Computed values

## InGaZnO4 quenched into the amorphous state at 270 K ps⁻¹, O atom (bonded to 1 In and 2 Ga; 1.98 Å from the defect) at interstitial H (charge -1; as a hydroxyl; nearest metals In at 2.6 Å, In at 2.7 Å, Ga at 2.8 Å, In at 2.8 Å and In at 3.0 Å)
DFT-r2SCAN results
remark: such values missed their lab check; a learned potential made the glass; metals trap two of the electrons, and in HSE06 such forms are almost never as stable as charge +1; includes a lasting rearrangement of the glass; the sign means little, as η is near 1
NQCC C_Q for ¹⁷O: 4.07 MHz
ηQ: 0.98

## amorphous-phase In2O3, O atom (bonded to 4 In; 3.17 Å from the defect) at an O vacancy holding two H (charge +2; as one H on metal and a hydroxyl; the missing O was bonded to 4 In; nearest metals In at 2.0 Å, In at 2.1 Å, In at 2.7 Å, In at 2.8 Å and In at 3.8 Å)
HSE06 on r2SCAN geometries results
remark: such values missed their lab check; a learned potential made the glass
NQCC C_Q for ¹⁷O: 1.89 MHz

## amorphous oxide with a metal composition of In:Ga:Zn = 4:2:3, O atom (bonded to 3 In and 1 Ga; 3.48 Å from the defect) at an O vacancy (charge +2; the missing O was bonded to 3 In; nearest metals In at 2.3 Å, In at 2.4 Å, In at 2.7 Å, Ga at 3.0 Å and Zn at 3.1 Å)
DFT-r2SCAN results
remark: such values missed their lab check; a learned potential made the glass; includes a lasting rearrangement of the glass; the sign means little, as η is near 1
NQCC C_Q for ¹⁷O: 2.05 MHz
ηQ: 0.97

## amorphous-phase Ga2O3, O atom (bonded to 3 Ga at 1.84 to 1.90 Å) (the higher in coupling of 2 such), defect-free, quenched sample 1
LAK on r2SCAN geometries results
remark: such values missed their lab check; a learned potential made the glass
NQCC C_Q for ¹⁷O: 5.07 MHz

## amorphous In-Zn oxide (In:Zn = 2:1), O atom (bonded to 1 In and 2 Zn; 3.65 Å from the defect) at an O vacancy holding one H (charge -1; as H on metal; the missing O was bonded to 3 In and 1 Zn; nearest metals Zn at 1.8 Å, In at 1.8 Å, In at 2.2 Å, Zn at 2.9 Å and In at 3.2 Å)
HSE06 on r2SCAN geometries results
remark: such values missed their lab check; a learned potential made the glass; it may ionize in a larger cell; metals trap two of the electrons, and in HSE06 such forms are almost never as stable as charge +1
NQCC C_Q for ¹⁷O: 3.98 MHz

## amorphous In-Zn-O with In:Zn = 1:1, O atom (bonded to 2 In and 2 Zn; 2.92 Å from the defect) at an O vacancy (charge +2; the missing O was bonded to 3 In and 1 Zn; nearest metals Zn at 2.1 Å, In at 2.4 Å, In at 2.6 Å, In at 2.7 Å and Zn at 2.8 Å)
HSE06 on r2SCAN geometries results
remark: such values missed their lab check; a learned potential made the glass
NQCC C_Q for ¹⁷O: -1.84 MHz

## amorphous oxide with a metal composition of In:Ga:Zn = 1:3:6, O atom (bonded to 2 In and 2 Zn at 1.94 to 2.21 Å), defect-free, quenched sample 1
DFT-r2SCAN results
remark: such values missed their lab check; a learned potential made the glass; the sign means little, as η is near 1
NQCC C_Q for ¹⁷O: -1.51 MHz
ηQ: 0.91

## amorphous oxide with a metal composition of In:Ga:Zn = 3:1:2, O atom (bonded to 1 In and 2 Ga; 3.87 Å from the defect) at interstitial H (charge +1; as a hydroxyl; nearest metals Zn at 2.2 Å, Ga at 2.5 Å, Ga at 2.8 Å, Zn at 2.8 Å and In at 3.0 Å)
DFT-r2SCAN results
remark: such values missed their lab check; a learned potential made the glass; the sign means little, as η is near 1
NQCC C_Q for ¹⁷O: -4.74 MHz
ηQ: 0.91

## amorphous In-Ga oxide (In:Ga = 3:1), O atom (bonded to 1 In and 2 Ga; 3.98 Å from the defect) at an O vacancy (charge +2; the missing O was bonded to 4 In and 1 Ga; nearest metals Ga at 2.2 Å, In at 2.2 Å, In at 2.4 Å, In at 2.5 Å and In at 2.6 Å)
DFT-r2SCAN results
remark: such values missed their lab check; a learned potential made the glass; includes a lasting rearrangement of the glass
NQCC C_Q for ¹⁷O: 6.15 MHz
ηQ: 0.24

## amorphous In-Ga-Zn oxide (In:Ga:Zn = 2:1:1), O atom (bonded to 3 In and 1 Ga at 1.93 to 2.26 Å), defect-free, quenched sample 6
r2SCAN with semicore states results
remark: such values missed their lab check; a learned potential made the glass
NQCC C_Q for ¹⁷O: 1.70 MHz

## amorphous In-Ga-O with In:Ga = 1:1, O atom (bonded to 2 In and 1 Ga; 2.86 Å from the defect) at an O vacancy holding two H (charge 0; as two H on metals; the missing O was bonded to 1 In and 2 Ga; nearest metals Ga at 1.9 Å, Ga at 2.0 Å, In at 2.2 Å, In at 3.2 Å and Ga at 3.2 Å)
LAK on r2SCAN geometries results
remark: such values missed their lab check; a learned potential made the glass
NQCC C_Q for ¹⁷O: 4.74 MHz

## amorphous In-Ga-Zn oxide (In:Ga:Zn = 10:1:1), O atom (bonded to 4 In; 3.41 Å from the defect) at interstitial H (charge -1; as a hydroxyl; nearest metals Zn at 2.5 Å, In at 2.6 Å, In at 2.6 Å, In at 3.0 Å and In at 3.3 Å)
DFT-r2SCAN results
remark: such values missed their lab check; a learned potential made the glass; it may ionize in a larger cell; metals trap two of the electrons, and in HSE06 such forms are almost never as stable as charge +1
NQCC C_Q for ¹⁷O: -1.94 MHz
ηQ: 0.55

## amorphous In-Ga-Zn oxide (In:Ga:Zn = 1:1:2), O atom (bonded to 4 Zn; 3.09 Å from the defect) at an O vacancy holding one H (charge +1; as H on metal; the missing O was bonded to 2 In and 2 Zn; nearest metals In at 1.9 Å, Zn at 2.5 Å, In at 2.6 Å, Zn at 3.0 Å and Zn at 3.4 Å)
HSE06 on r2SCAN geometries results
remark: such values missed their lab check; a learned potential made the glass; the sign means little, as η is near 1
NQCC C_Q for ¹⁷O: -2.39 MHz

## amorphous oxide with a metal composition of In:Ga:Zn = 4:1:1, O atom (bonded to 2 In and 1 Ga; 3.09 Å from the defect) at an O vacancy holding one H (charge -1; as H on metal; the missing O was bonded to 1 In and 2 Ga; nearest metals Zn at 1.7 Å, In at 1.8 Å, In at 2.3 Å, In at 2.4 Å and Ga at 3.5 Å)
DFT-r2SCAN results
remark: such values missed their lab check; a learned potential made the glass; metals trap two of the electrons, and in HSE06 such forms are almost never as stable as charge +1
NQCC C_Q for ¹⁷O: 3.75 MHz
ηQ: 0.81